DFT results

an antiparallel bilayer of ZrSe2 sliding from AbC AcB to AbC BaC stacking, at -4% biaxial strain, sites lettered from the bottom, anions in capitals / optB86b-vdW (remark: not checked against measurements; rough, as the gap is nearly or fully closed; sensitive to the choice of valence shells) / interlayer BE 23.71 meV/Å^2 / E_barrier for interlayer sliding 11.98 meV per unit cell / energy barrier per unit area for interlayer sliding 1.060 meV/Å^2 / maximum shear stress along the interlayer sliding path 254 MPa
antiparallel bilayer of InSe sliding from AbbA BaaB to AbbA CbbC stacking, sites lettered from the bottom, anions in capitals / optB86b-vdW (remark: not checked against measurements; sensitive to the choice of valence shells) / interlayer binding energy (in AbbA CbbC stacking) 19.03 meV/Å² / sliding barrier (out of AbbA CbbC stacking) 23.80 meV per unit cell / sliding barrier per area (out of AbbA CbbC stacking) 1.699 meV/Å² / sliding barrier (out of AbbA BaaB stacking) 15.88 meV per unit cell / peak interlayer shear stress (out of AbbA CbbC stacking) 364 MPa
an antiparallel bilayer of HfS2 on ZrS2 sliding from AbC AcB to AbC BaC stacking, sites lettered from the bottom, anions in capitals, strained to a common lattice / LDA (remark: not checked against measurements; the LDA lacks long-range dispersion) / interlayer binding energy (in AbC AcB stacking) 10.90 meV/Å²
bilayer of MoSSe (Se-Mo-S from the bottom) on MoSe2 sliding from AbA BaB to AbA CbC stacking, sites lettered from the bottom, anions in capitals, strained to a common lattice / optB86b-vdW (remark: not checked against measurements; sensitive to the choice of valence shells) / layer-layer binding energy in the AbA BaB registry 25.34 meV/Å^2 / activation barrier Ea for lateral sliding from the AbA BaB stacking order 28.37 meV per unit cell / areal energy barrier for lateral sliding out of the AbA BaB stacking order 3.089 meV/Å^2 / energy barrier for sliding out of the AbA CbC configuration 3.21 meV per unit cell / peak shear stress τ_peak for interlayer slip from AbA BaB stacking 637 MPa
monolayer PtS2 on a polar monolayer of CuInP2S6, √3×√3 on 1×1 cells, rotated by 30°, the polar layer strained to fit, the polar layer's dipole towards PtS2, which lies on its side with the Cu / rev-vdW-DF2 (remark: not checked against measurements) / interlayer BE 20.43 meV/Å^2 / interlayer distance between facing atomic planes 2.480 angstrom / V(top vacuum) − V(bottom vacuum) 0.480 V
PtSe2 monolayer on a polar CuInP2Se6 monolayer, √3×√3 on 1×1 cells, rotated by 30°, the polar layer strained to fit, the polar layer's dipole away from PtSe2, which lies on its side without the Cu / optB86b-vdW (remark: not checked against measurements) / interlayer BE 22.34 meV/Å^2 / interlayer distance between facing atomic planes 2.960 angstrom / V(top vacuum) − V(bottom vacuum) -0.493 V
GaSe monolayer supported on a polar α-In2Se3-like Ga2Se3 monolayer, 1×1 on 1×1 cells, the polar layer strained to fit, the polar layer's dipole away from GaSe, which lies on its sixfold side / optB86b-vdW (remark: not checked against measurements) / interlayer BE 19.97 meV/Å^2 / interlayer distance between facing atomic planes 3.120 angstrom / V(top vacuum) − V(bottom vacuum) -1.030 V
a 5-layer stack of BN in Ab Ba Ac Cb Bc stacking, sites lettered from the bottom, anions in capitals / LDA (remark: not checked against measurements; the LDA lacks long-range dispersion) / Eb per interface 10.14 meV/Å^2
5-layer stack of WSe2 in AbA BcB CaC BcB AbA stacking, sites lettered from the bottom, anions in capitals / LDA (remark: not checked against measurements; the LDA lacks long-range dispersion) / Eb per interface 12.45 meV/Å^2
4-layer MoS2 with AbA CaC AbA BaB stacking, sites lettered from the bottom, anions in capitals / r2SCAN+rVV10 (remark: not checked against measurements) / Eb per interface 22.12 meV/Å^2 / dipole potential step (upper vacuum relative to lower vacuum) -0.7 mV / out-of-plane 2D polarization (positive upward) -0.006 pC/m
single-layer GaSe topped by a parallel SnS2 monolayer that slides to take the stacking sequence from AbbA BcA to AbbA CaB, sites lettered from the bottom, anions in capitals, strained to a common lattice / optB86b-vdW (remark: not checked against measurements; sensitive to the choice of valence shells) / interlayer binding energy (in AbbA BcA stacking) 19.60 meV/Å² / sliding barrier (out of AbbA BcA stacking) 19.91 meV per unit cell / sliding barrier per area (out of AbbA BcA stacking) 1.660 meV/Å² / sliding barrier (out of AbbA CaB stacking) 12.86 meV per unit cell / peak interlayer shear stress (out of AbbA BcA stacking) 357 MPa
bilayer of H-WSTe (Te-W-S from the bottom) on WSe2 sliding from AbA BcB to AbA CaC stacking, sites lettered from the bottom, anions in capitals, strained to a common lattice / LDA (remark: not checked against measurements; the LDA lacks long-range dispersion) / layer-layer binding energy in the AbA CaC registry 13.16 meV/Å^2
SnSe2 monolayer on a polar CuInP2Se6 monolayer, √3×√3 on 1×1 cells, rotated by 30°, the polar layer strained to fit, the polar layer's dipole towards SnSe2, which lies on its side with the Cu / rev-vdW-DF2 (remark: not checked against measurements) / interlayer BE 18.47 meV/Å^2 / interlayer distance between facing atomic planes 3.040 angstrom / V(top vacuum) − V(bottom vacuum) 0.097 V
a bilayer of WSSe (Se-W-S from the bottom) on WSSe (S-W-Se from the bottom) sliding from AbA BaB to AbA CbC stacking, sites lettered from the bottom, anions in capitals / LDA (remark: not checked against measurements; the LDA lacks long-range dispersion) / layer-layer binding energy in the AbA BaB registry 13.51 meV/Å^2
HfSe2 monolayer supported on a polar α-In2Se3-like In2S3 monolayer, 1×1 on 1×1 cells, the polar layer strained to fit, the polar layer's dipole towards HfSe2, which lies on its fourfold side / rev-vdW-DF2 (remark: not checked against measurements) / interlayer BE 18.08 meV/Å^2 / interlayer distance between facing atomic planes 2.990 angstrom
stack of α-In2Se3 (fourfold side up), α-In2Se3 (fourfold side down) and α-In2Se3 (fourfold side down) (bottom to top) in AcBbA CbBaC AbBcA stacking, sites lettered from the bottom, anions in capitals / LDA (remark: not checked against measurements; rough, as the gap is nearly or fully closed; the LDA lacks long-range dispersion) / Eb per interface 11.13 meV/Å^2
WS2 monolayer supported on a polar α-In2Se3-like Ga2S3 monolayer, 2×2 on √3×√3 cells, rotated by 30°, the polar layer strained to fit, the polar layer's dipole away from WS2, which lies on its sixfold side / r2SCAN+rVV10 (remark: not checked against measurements) / interlayer BE 15.46 meV/Å^2 / interlayer distance between facing atomic planes 3.390 angstrom / V(top vacuum) − V(bottom vacuum) -1.524 V / interlayer electron transfer (polar layer → WS2) -0.28 ×10¹² cm⁻²
bilayer of WSSe (Se-W-S from the bottom) on MoSe2 sliding from AbA BcB to AbA CaC stacking, sites lettered from the bottom, anions in capitals, strained to a common lattice / LDA (remark: not checked against measurements; the LDA lacks long-range dispersion) / layer-layer binding energy in the AbA CaC registry 12.57 meV/Å^2
WS2 monolayer on a polar CuInP2S6 monolayer, 2×2 on 1×1 cells, the polar layer strained to fit, the polar layer's dipole away from WS2, which lies on its side without the Cu / rev-vdW-DF2 (remark: not checked against measurements) / interlayer BE 16.47 meV/Å^2 / interlayer distance between facing atomic planes 3.260 angstrom / V(top vacuum) − V(bottom vacuum) -0.417 V
bilayer of α-In2Se3-type Ga2Se3 (fourfold side down) on α-In2Se3-type Ga2Se3 (fourfold side up) sliding from AcBbA BaAcB to AcBbA CbBaC stacking, sites lettered from the bottom, anions in capitals / optB86b-vdW (remark: not checked against measurements; sensitive to the choice of valence shells) / interlayer binding energy (in AcBbA CbBaC stacking) 19.23 meV/Å² / peak interlayer shear stress (out of AcBbA CbBaC stacking) 340 MPa
MoSe2/WSe2/MoSe2 trilayer with AbA CaC AbA stacking, sites lettered from the bottom, anions in capitals, strained to a common lattice / LDA (remark: not checked against measurements; the LDA lacks long-range dispersion) / Eb per interface 12.73 meV/Å^2
a parallel bilayer of H-WTe2 on H-MoTe2 sliding from AbA BcB to AbA CaC stacking, sites lettered from the bottom, anions in capitals, strained to a common lattice / optB86b-vdW (remark: not checked against measurements; sensitive to the choice of valence shells) / layer-layer binding energy in the AbA CaC registry 24.72 meV/Å^2 / activation barrier Ea for lateral sliding from the AbA CaC stacking order 22.80 meV per unit cell / areal energy barrier for lateral sliding out of the AbA CaC stacking order 2.122 meV/Å^2 / sliding barrier (out of AbA BcB stacking) 20.38 meV per unit cell / peak shear stress τ_peak for interlayer slip from AbA CaC stacking 523 MPa
monolayer WSe2 on a polar monolayer of α-In2Se3-type In2S3, 2×2 on √3×√3 cells, rotated by 30°, the polar layer strained to fit, the polar layer's dipole away from WSe2, which lies on its sixfold side / r2SCAN+rVV10 (remark: not checked against measurements; rough, as the gap is nearly or fully closed) / interlayer BE 15.58 meV/Å^2 / interlayer distance between facing atomic planes 3.420 angstrom / interlayer electron transfer (polar layer → WSe2) -6.42 ×10¹² cm⁻²
parallel bilayer of PtSe2 sliding from AbC AbC to AbC BcA stacking, sites lettered from the bottom, anions in capitals / LDA (remark: not checked against measurements; rough, as the gap is nearly or fully closed; the LDA lacks long-range dispersion) / interlayer binding energy (in AbC AbC stacking) 20.87 meV/Å²
SnSe2 monolayer supported on a polar α-In2Se3-like Ga2Se3 monolayer, 1×1 on 1×1 cells, the polar layer strained to fit, the polar layer's dipole away from SnSe2, which lies on its sixfold side / r2SCAN+rVV10 (remark: not checked against measurements) / interlayer BE 16.61 meV/Å^2 / interlayer distance between facing atomic planes 3.130 angstrom / interlayer electron transfer (polar layer → SnSe2) 0.44 ×10¹² cm⁻²
monolayer GaSe-type AlS on a polar monolayer of CuInP2S6, √3×√3 on 1×1 cells, rotated by 30°, the polar layer strained to fit, the polar layer's dipole towards GaSe-type AlS, which lies on its side with the Cu / rev-vdW-DF2 (remark: not checked against measurements) / interlayer BE 17.85 meV/Å^2 / interlayer distance between facing atomic planes 3.160 angstrom / V(top vacuum) − V(bottom vacuum) 0.501 V
4-layer stack of GaSe in AbbA BccB CaaC AbbA stacking, sites lettered from the bottom, anions in capitals / r2SCAN+rVV10 (remark: not checked against measurements) / Eb per interface 15.01 meV/Å^2 / dipole potential step (upper vacuum relative to lower vacuum) -52.9 mV / out-of-plane 2D polarization (positive upward) -0.468 pC/m
a bilayer of α-In2Se3-type Ga2S3 (fourfold side down) sliding from AbBcA BaAcB to AbBcA CbBaC stacking, sites lettered from the bottom, anions in capitals / rev-vdW-DF2 (remark: not checked against measurements; sensitive to the choice of valence shells) / interlayer binding energy (in AbBcA BaAcB stacking) 16.54 meV/Å² / peak interlayer shear stress (out of AbBcA BaAcB stacking) 315 MPa
heterostructure of GaSe-type monolayer GaTe on polar monolayer α-In2Se3, 1×1 on 1×1 cells, the polar layer strained to fit, the polar layer's dipole away from GaSe-type GaTe, which lies on its sixfold side / optB86b-vdW (remark: not checked against measurements) / interlayer BE 21.43 meV/Å^2 / interlayer distance between facing atomic planes 3.010 angstrom / V(top vacuum) − V(bottom vacuum) -0.706 V
bilayer of MoSSe (S-Mo-Se from the bottom) on MoSSe (Se-Mo-S from the bottom) sliding from AbA BcB to AbA CaC stacking, sites lettered from the bottom, anions in capitals / LDA (remark: not checked against measurements; the LDA lacks long-range dispersion) / interlayer BE 13.43 meV/Å^2
a parallel bilayer of SnSe2 on GaSe sliding from AbbA BcA to AbbA CaB stacking, sites lettered from the bottom, anions in capitals, strained to a common lattice / LDA (remark: not checked against measurements; the LDA lacks long-range dispersion) / interlayer binding energy (in AbbA BcA stacking) 10.41 meV/Å²
anti-aligned SnSe2-on-HfSe2 bilayer under in-plane interlayer translation from the AbC AcB to the AbC BaC registry, sites lettered from the bottom, anions in capitals, strained to a common lattice / LDA (remark: not checked against measurements; the LDA lacks long-range dispersion) / interlayer binding energy (in AbC AcB stacking) 12.49 meV/Å²